DFT results

With CHGNet 0.3.0 (machine-learned potential), we obtain for tetragonal ordered BeS0.5Se0.5 (P-4m2, no. 115) (+1.6% uniaxial strain along [110], other dimensions held) an energy difference ΔE with respect to the unstrained lattice of 1.358 meV per atom and a uniaxial normal stress (compression negative) of 1.512 GPa.
Calculations on B1 indium(III) nitride (+3% uniaxial strain along [110], other dimensions held) with r²SCAN yield an energy difference ΔE with respect to the unstrained lattice of 11.50 meV per atom and a uniaxial normal stress (compression negative) of 9.383 GPa.
Calculations on monoclinic ordered MgBr0.5I1.5 (Pm, no. 6) (-1.5% uniaxial strain along [010]) with r2SCAN+rVV10 yield an energy difference ΔE with respect to the unstrained lattice of 1.200 meV per atom and a uniaxial normal stress (compression negative) of -0.760 GPa.
Calculations on tetragonal Mg3BN3 (magnesium boron nitride) (P4/mmm, no. 123) (+3.6% shear strain between [110] and [001]) with PET-OMAD-S (machine-learned potential) yield an energy difference ΔE with respect to the unstrained lattice of 1.674 meV per atom and a shearing stress of 1.337 GPa.
With r2SCAN+rVV10, we obtain for Ge2SeTe (R3m) (+1.5% uniaxial strain along [1-100]) an energy difference ΔE with respect to the unstrained lattice of 1.066 meV per atom and a uniaxial normal stress (compression negative) of 0.850 GPa.
With LDA, we obtain for CsRbTeF6 (P3) (-0.5% biaxial strain in the (0001) plane) an energy difference ΔE with respect to the unstrained lattice of 0.042 meV per atom and an average in-plane stress (σxx + σyy)/2 (tensile > 0) of -0.105 GPa.
Calculations on tetragonal LiNaTeO4 (I-4, no. 82) (+2.4% uniaxial strain along [110]) with PBEsol+D3(BJ) yield an energy difference ΔE with respect to the unstrained lattice of 0.524 meV per atom and a uniaxial normal stress (compression negative) of 0.421 GPa.
Calculations on tetragonal Si7C (P-4m2, no. 115) (+0.5% biaxial strain in the (001) plane) with CHGNet 0.3.0 (machine-learned potential) (remark: doubtful: it relaxed to a cell whose proportions differ from the given one's by over 8%) yield an energy difference ΔE with respect to the unstrained lattice of 0.119 meV per atom and an average in-plane stress (σxx + σyy)/2 (tensile > 0) of 0.217 GPa.
With r²SCAN, we obtain for rhombohedral ordered Mg0.4Cd0.6S (R3m, no. 160) (+1.5% biaxial strain in the (0001) plane, other dimensions held) an energy difference ΔE with respect to the unstrained lattice of 4.603 meV per atom and an average in-plane stress (σxx + σyy)/2 (tensile > 0) of 1.961 GPa.
With PET-OMAD-S (machine-learned potential), we obtain for rhombohedral Ga2InScN4 (R-3m, no. 166) (-1.2% biaxial strain in the (0001) plane) an energy difference ΔE with respect to the unstrained lattice of 4.781 meV per atom and an average in-plane stress (σxx + σyy)/2 (tensile > 0) of -6.129 GPa.
With MACE-MPA-0 (machine-learned potential), we obtain for ZrSi2-type hafnium digermanide (+2% uniaxial strain along [001], other dimensions held) an energy difference ΔE with respect to the unstrained lattice of 4.821 meV per atom and a uniaxial normal stress (compression negative) of 4.242 GPa.
Calculations on orthorhombic AlGa3P2As2 (Fmm2, no. 42) (+5.4% shear strain between [010] and [001]) with GGA-PBEsol yield an energy difference ΔE with respect to the unstrained lattice of 11.44 meV per atom and a shearing stress of 3.169 GPa.